Calculated properties

DFT-PBEsol predicts that CaAc₃ in P6₃/mmc has an E_form of 0.0 eV per atom.
DFT-r2SCAN gives Li₁₅Sn₄ in I-43d an E_form of -0.4 eV per atom.
DFT-r2SCAN gives Ta₃SiC₂ in P6₃/mmc an E_form of -0.6 eV per atom.
DFT-r2SCAN gives Fe2P-type Pt₂Ge in P-62m an E_form of -0.4 eV per atom.
DFT-r2SCAN predicts that SrCa₇Hf₁₂O₃₂ in Cm has an E_form of -3.6 eV per atom.
DFT-r2SCAN predicts that Hf₂MoHg in P4/mmm has an E_form of -0.2 eV per atom.
DFT-r2SCAN gives CuScO₂ in R-3m an E_form of -2.3 eV per atom.
DFT-r2SCAN gives 2H delafossite CuGaO₂ an E_form of -1.5 eV per atom.
DFT-r2SCAN predicts that La₇Ga₁₆RuO₃₆ in P1 has an E_form of -2.5 eV per atom.
DFT-r2SCAN predicts that 2H delafossite YCuO₂ has an E_form of -2.6 eV per atom.
r²SCAN+rVV10 gives Mg₂HgCdS₄ in I-42m an E_form of -1.1 eV per atom.
DFT-r2SCAN gives TaNb₄C₄ in I4/m an E_form of -0.7 eV per atom.
DFT-r2SCAN predicts that Zn₆VO₄(PO₄)₃ in P1 has an E_form of -2.1 eV per atom.
r²SCAN+rVV10 gives In₂GeSe₄ in I222 an E_form of -0.4 eV per atom.
DFT-r2SCAN predicts that Ti₅NbO₁₂ in C2/m has an E_form of -3.2 eV per atom.
DFT-PBEsol gives B20 CoSi in P213 an E_form of -0.7 eV per atom. Measurements on it find a formation enthalpy of -0.5208 eV/atom (cubic).
r²SCAN+rVV10 gives Sc₃TaN₄ in P6₃/mmc an E_form of -2.1 eV per atom.
DFT-r2SCAN predicts that Tl₄Bi in R-3m has an E_form of 0.0 eV per atom.
r²SCAN+rVV10 predicts that MgZnSnO4 in P4122 has an E_form of -2.2 eV per atom.
DFT-r2SCAN gives Pd₈Bi in I4/mmm an E_form of -0.1 eV per atom.
DFT-r2SCAN gives LiSc2Te3 in Immm an E_form of -1.4 eV per atom.
DFT-r2SCAN gives La₃CuSnS₇ in P6₃ an E_form of -1.8 eV per atom.
r²SCAN+rVV10 predicts that PtSe₄ in P2₁/c has an E_form of -0.2 eV per atom.
r²SCAN+rVV10 gives Ir3Ge7-type Mo₃Sb₇ (no spin) an E_form of 0.0 eV per atom.